rhombohedral AlBAsSb (space group No. 160) by PW91 => computed energy band gap 0.00 eV
rhombohedral Zn₃CaO₄ (space group No. 160) by DFT (PBEsol) => harmonic mean of the directional hole effective masses 0.998 m_0
cubic ordered Si₀.₅Sn₀.₅ (space group No. 225) by r2SCAN meta-GGA => aggregate compressional wave velocity VP 4.480 km s⁻¹, polycrystalline shear wave velocity 2.260 km s⁻¹, θD from elastic constants 268.6 K
CuPt-ordered InP₀.₅As₀.₅ (space group No. 160) by MACE-MPA-0 (machine-learned potential) => lowest Γ-point phonon frequency excluding acoustic modes (imaginary reported as negative) 52.55 cm-1
rock-salt BaSe (space group Fm-3m) by PBEsol+SOC => computed energy band gap 1.78 eV [observed: band gap 3.7 eV]
orthorhombic ordered Ge₀.₅Si₀.₅O₂ (space group No. 65) by mBJ => computed energy band gap 4.63 eV
orthorhombic SnSi₅ (space group No. 44), at 0.5 GPa by GFN1-xTB (tight binding) (remark: without LO-TO splitting) => highest Γ-point phonon frequency 484 cm-1
orthorhombic VFeTlF₆ (space group No. 74) by PBE+U => computed band gap on the k-point mesh, which may exceed the true gap (0 if below 0.1 eV) 2.24 eV